Computed values

Within B3LYP-D4/C-PCM with 12 explicit outer waters, the aqueous species Sb(C₄H₄O₆)(OH)₄⁻ (octahedral, singlet, ligand bound by 1 alcohol O and 1 carboxyl O, protonated at alcohol O and carboxyl O; ligand, in any protonation state: L-tartrate) is found to have a mean bond length from Sb to the ligand's alcohol O of 2.012 angstrom, a mean Sb–O_carboxyl distance of 2.144 angstrom, a ⟨r(Sb–OOH)⟩ of 1.997 angstrom, a number of solute–outer water hydrogen bonds with the solute as donor of 5 and a count of accepted hydrogen bonds from outer-sphere water of 8.